Calculated properties

Calculations on CoPdSi2Y in I-4m2, tetragonal with r2SCAN yield an E_form of -0.84 eV atom⁻¹.
With r2SCAN, we obtain for Au3PdSr3 in C2/m, monoclinic an electric field gradient (EFG) V_zz at palladium nuclei of 7.95 ×10²¹ V/m², an electric field gradient asymmetry η at the palladium nucleus of 0.47, a modulus of the palladium nuclear quadrupole coupling e²Qq/h of 127 MHz and a highest zero-field quadrupole resonance frequency of the Pd nuclei of 36.6 MHz.
Calculations on Ag2S3Sb in Imm2, orthorhombic with r2SCAN+rVV10 yield a free-carrier plasma energy without interband screening of 2.49 eV, a minimum principal-axis bare plasma energy ħω_p,min of 0.85 eV, an energy of the lowest-lying plasmon of 16.56 eV, an α_s (opaque sample) of 68 %, a fraction of daylight transmitted by a 10-nm-thick film of 76 % and a width of the hyperbolic region of 0.23 eV.
With r2SCAN+rVV10, we obtain for CuI3Rb2 in C2/c, monoclinic a modulus of the copper nuclear quadrupole coupling e²Qq/h of 45.2 MHz and a highest zero-field quadrupole resonance frequency of the Cu nuclei of 22.6 MHz.
Calculations on GaMgSr2 in Fm-3m, cubic with r2SCAN yield a reflectance (λ = 450 nm) of 66 %, a reflectance (λ = 550 nm) of 65 %, a reflectance (λ = 633 nm) of 61 % and a reflectance (λ = 650 nm) of 61 %.
Calculations on Cl6Na3Pr in R3, rhombohedral with HSE06 (remark: 4f levels left out) yield a computed E_g^dir of 6.48 eV.
Calculations on AsTe2Y3 in C2/m, monoclinic with r2SCAN+rVV10 yield a reflectance (λ = 450 nm) of 23 %, a reflectance (λ = 550 nm) of 21 %, a reflectance (λ = 633 nm) of 16 % and a reflectance (λ = 650 nm) of 17 %.
Calculations on CuAg2 in I4/mmm with r2SCAN yield a volume-normalized absorption cross section of a small nanosphere in water (400–700 nm) of 38 μm²/μm³ and a volume-normalized absorption cross section of a small nanosphere in water (700–1350 nm) of 0.76 μm²/μm³.
Calculations on Ge4IrLa2Ru3 in P-4m2, tetragonal with r2SCAN yield a computed fundamental gap including spin–orbit effects of 0.00 eV.
With r2SCAN+U, we obtain for CoMn2O12P3 in P-1, triclinic an effective mass m_n* for electrons 4° away from [1−10] of 0.84 m0 and an effective mass m_n* for electrons 3° away from [110] of 0.95 m0.
With r2SCAN, we obtain for Cr2GaC in R-3m a mean imaginary part of the interband dielectric function from 800 to 2500 nm of 34.
Calculations on Ti2MoCo6Ni3 in R3m with r2SCAN yield a n(Ti 3d) per atom summed over filled states of 3.0, a DOS-weighted average of E − E_F over occupied Ti 3d states of -2.57 eV, a n(Mo 4d) per atom summed over filled states of 5.4, a DOS-weighted average of E − E_F over occupied Mo 4d states of -3.54 eV, a n(Co 3d) per atom summed over filled states of 7.9 and a DOS-weighted average of E − E_F over occupied Co 3d states of -2.15 eV.
With r2SCAN, we obtain for NbO6Ra2Sc in Fm-3m, cubic a computed smallest same-k valence-to-conduction gap with SOC of 3.20 eV.
With r2SCAN, we obtain for Cr3Si2V3 in Pmm2, orthorhombic a plasma energy ħω_p of 2.79 eV, an RMS Fermi velocity of 2.93 ×10⁵ m/s, a figure of merit ρ_0λ of 19.1 ×10⁻¹⁶ Ω m², a lowest plasma frequency ω_p of 2.24 eV, a highest plasma frequency ω_p in any direction of 3.50 eV and a figure of merit ρλ along the optimal transport axis of 12.3 ×10⁻¹⁶ Ω m².
With HSE06, we obtain for BiCuSe2 in Pnma, orthorhombic a computed E_g^dir of 1.22 eV, a computed fundamental gap including spin–orbit effects of 0.76 eV and a computed smallest same-k valence-to-conduction gap with SOC of 0.91 eV.
Calculations on AsCaPPd2 in I4/mmm, tetragonal with r2SCAN yield a free-carrier plasma energy without interband screening of 3.64 eV, a minimum principal-axis bare plasma energy ħω_p,min of 3.21 eV, an energy of the lowest-lying plasmon of 14.90 eV, a LSPR quality factor −ε′/ε″ (λ = 633 nm) of 0.49, an α_s (opaque sample) of 41 % and a fraction of daylight transmitted by a 10-nm-thick film of 41 %.
With r2SCAN+U, we obtain for Co3O6Tl in C2/m, monoclinic a K_0 of 140 GPa.
Calculations on La3Cu2Ga4 in Cm with r2SCAN yield a single-crystal elastic constant C44 of 47.7 GPa, a single-crystal elastic constant C55 of 25.2 GPa, a single-crystal elastic constant C66 of 43.8 GPa, a single-crystal elastic constant C15 of 2.8 GPa, a single-crystal elastic constant C25 of -4.3 GPa and a single-crystal elastic constant C35 of -3.7 GPa.
Calculations on Sr2Pd4AuGa3 in P-4m2 with r2SCAN yield an E_form of -0.70 eV atom⁻¹.
With r2SCAN, we obtain for CdLi4Pt2Zn in P-4m2, tetragonal a resistivity × MFP, worst axis of 13.3 ×10⁻¹⁶ Ω m².
With HSE06, we obtain for Cs4Ga2Se5 in P-1, triclinic a computed E_g^dir of 3.25 eV and a computed fundamental gap including spin–orbit effects of 3.22 eV.
Calculations on Mn5O8Sn in I-4m2, tetragonal with r2SCAN+U yield an E_form of -1.93 eV atom⁻¹.
Calculations on Al2Ga2NiY in Cmcm, orthorhombic with r2SCAN yield a single-crystal elastic constant C11 of 185 GPa, a single-crystal elastic constant C12 of 39.1 GPa, a single-crystal elastic constant C13 of 72.5 GPa, a single-crystal elastic constant C22 of 187 GPa, a single-crystal elastic constant C23 of 63.5 GPa and a single-crystal elastic constant C33 of 145 GPa.
With r2SCAN, we obtain for CPRu2Y in Cmcm, orthorhombic a single-crystal elastic constant C44 of 66.1 GPa, a single-crystal elastic constant C55 of 100 GPa and a single-crystal elastic constant C66 of 80.6 GPa.